MgCdHg2Se4 (No. 156), (0001)-plane biaxial strain: -3%
functional: r2SCANh
calculated smallest direct gap: 0.522 eV

Cs2YScSe4 (No. 164), (11-20)-plane biaxial strain: +3.6%
functional: hybrid DFT (HSE06)
strain normal to the (11-20) plane: -1.943 %

K2BaIrO5 (Immm), at 8 GPa
functional: DFT (r2SCAN)
volume: 14.6 Å³ per atom

Ba3SrFe2Se9 (P3m1)
functional: TM
remark: not the ground state
density of states within about 0.4 eV of the Fermi level: 0.585 states/eV per atom
largest spin moment on one atom: 2.928 μB

AgInAl2O4 (No. 187)
functional: N12
volume: 11.2 Å³ per atom

Rb2TaSBr5 (No. 107)
functional: PET-OMAD-S (machine-learned potential)
volume: 31.3 Å³ per atom

Pt2S2SeTe (No. 11), at 1 gigapascals
functional: r2SCAN+D3(BJ)
longest distance from Te to its first shell of neighbours: 2.663 Å
change in volume: -3.992 %

Sc2Fe3Ir (No. 166), FM configuration
functional: DFT (r2SCAN)
density of states within about 0.2 eV of the Fermi level: 0.387 states/eV per atom
spin polarisation near the Fermi level: -16.56 %
largest spin moment on one atom: 2.734 μB

Nb2RuAl3 (No. 194)
functional: HISS
bulk modulus: 192 GPa

Ca2CrO3Br (P4/nmm)
functional: r2SCAN+rVV10
remark: not the ground state
hole mass (harmonic mean over directions): 2.969 m_e
largest spin moment on one atom: 2.413 μB
orbital moment of the most magnetic element: -0.021 μB

CaHgGe (P4/nmm)
functional: SCAN
density of states within about 0.2 eV of the Fermi level: 0.274 states/eV per atom

CrB-type YGe (Cmcm)
functional: r2SCAN+SOC
density of states within about 0.2 eV of the Fermi level: 0.457 states/eV per atom
mean Fermi velocity: 4.962 10⁵ m/s

CH7Ga3O (No. 2)
functional: HSE06+D3(BJ)
calculated band gap: 3.68 eV

MnSe2 (No. 164), FM configuration
functional: hybrid DFT (HSE06)
calculated band gap: 0.00 eV

HgZn2Te3 (No. 9)
functional: PET-OMat-S (machine-learned potential)
bulk modulus: 39 GPa

BaNiC2O6 (No. 166)
functional: MACE-MPA-0 (machine-learned potential)
remark: not the ground state
lowest optical phonon at the zone centre (negative if imaginary): -94.44 cm⁻¹

BaSiF6 (R-3)
functional: sX-LDA
calculated band gap: 10.02 eV

Zr3Ga3Al2 (No. 47), (100)-plane biaxial strain: +1.5%
functional: optB86b-vdW
density of states within about 0.2 eV of the Fermi level: 0.505 states/eV per atom

Ca4SbBr5 (No. 12)
functional: hybrid DFT (HSE06)
volume: 34.2 Å³ per atom

Fe4Co4SiGe3 (No. 8)
functional: HSE12s
remark: doubtful: it includes the strain energy of another functional's geometry
energy relative to the Pm order: -14.92 meV/atom

BaFeRhO6 (No. 149), at 4.5 gigapascals
functional: r2SCAN-L
remark: doubtful
largest spin moment on one atom: 2.012 μB

ZrVS2Se2 (P-3m1), +2% biaxial strain in the (0001) plane
functional: DFT (LDA)
spin polarisation near the Fermi level: 61.46 %
largest spin moment on one atom: 1.076 μB

C10H10F6ClN2P (C2/m), +1.5% shear strain between [100] and [010]
functional: DFT (LDA)
remark: doubtful: the differences between the cells may be largely numerical noise or rounding
calculated band gap: 4.32 eV

Ge5Si8C (No. 160), (0001)-plane biaxial strain: -1%
functional: DFT (r2SCAN)
lattice constant a: 3.774 Å
lattice constant c: 65.78 Å
density: 3.683 g/cm³
mean distance to the nearest neighbour: 2.284 Å
shortest distance from Si to its first shell of neighbours: 2.245 Å
longest distance from Si to its first shell of neighbours: 2.396 Å